DFT results

ZrWC (P42/mcm); r²SCAN+rVV10; electronic DOS in a window of about ±0.4 eV centered on the Fermi energy: 0.441 states/eV per atom
ScVNb2O8 (C222); MS2; electronic DOS in a window of about ±0.4 eV centered on the Fermi energy: 0.196 states/eV per atom; DOS spin polarization near EF: 85.26 %; highest spin moment of any atom: 1.734 μB
ZrV4Nb3N8 (R3m), under 10 GPa; LDA; electronic DOS in a window of about ±0.4 eV centered on the Fermi energy: 0.623 states/eV per atom
W3Ti4MoSi8 (Pm), +0.8% (010) biaxial strain; PBEsol; electronic DOS in a window of about ±0.4 eV centered on the Fermi energy: 0.635 states/eV per atom; ΔE vs. the undeformed cell: 1.865 meV per atom; average in-plane stress (tensile positive): 2.392 GPa
Hf2ZrTiS2Se6 (Cm), +0.75% biaxial strain in the (100) plane; rev-vdW-DF2; electronic DOS in a window of about ±0.4 eV centered on the Fermi energy: 0.183 states/eV per atom; ΔE vs. the undeformed cell: 0.939 meV per atom; average in-plane stress (tensile positive): 0.958 GPa
PtHgIn (P3m1), P3m1 ordering, 33% unlike pairs; LAK; electronic DOS in a window of about ±0.4 eV centered on the Fermi energy: 0.349 states/eV per atom
Al4HfZrC5 (R3m), -1.2% (0001) biaxial strain; PBEsol; electronic DOS in a window of about ±0.4 eV centered on the Fermi energy: 0.156 states/eV per atom; ΔE vs. the undeformed cell: 5.197 meV per atom; average in-plane stress (tensile positive): -6.009 GPa
MoAl2 (I41/amd), +2% biaxial strain in the (001) plane; PBEsol; electronic DOS in a window of about ±0.4 eV centered on the Fermi energy: 0.803 states/eV per atom
Li3Ru3PdO8 (R-3m); r2SCAN (remark: doubtful: two programs disagree under PBEsol); electronic DOS in a window of about ±0.4 eV centered on the Fermi energy: 0.260 states/eV per atom
CuO, sheet; PBE+SOC; electronic DOS in a window of about ±0.4 eV centered on the Fermi energy: 0.449 states/eV per atom
Mn3PtZn4 (Cmmm), moments aligned ferromagnetically; PBE; electronic DOS in a window of about ±0.4 eV centered on the Fermi energy: 0.633 states/eV per atom; DOS spin polarization near EF: -46.80 %; highest spin moment of any atom: 3.106 μB
CaCdZn10 (P6/mmm); r²SCAN+rVV10; electronic DOS in a window of about ±0.4 eV centered on the Fermi energy: 0.320 states/eV per atom
ordered Hf0.375Ti0.625N (P2/m), +3% (001) biaxial strain; r²SCAN+rVV10; electronic DOS in a window of about ±0.4 eV centered on the Fermi energy: 0.405 states/eV per atom
Sb (Pm-3m); LDA (remark: doubtful); electronic DOS in a window of about ±0.4 eV centered on the Fermi energy: 0.504 states/eV per atom
Zr3NbMo2N6 (Cm), +0.5% biaxial strain in the (010) plane; r2SCAN; electronic DOS in a window of about ±0.4 eV centered on the Fermi energy: 0.237 states/eV per atom; ΔE vs. the undeformed cell: 0.990 meV per atom; average in-plane stress (tensile positive): 2.914 GPa
TiPt3S6Se2 (P3m1), +2.4% equibiaxial strain in (0001), other strain components zero; PBE+D3(BJ) (remark: doubtful); electronic DOS in a window of about ±0.4 eV centered on the Fermi energy: 0.237 states/eV per atom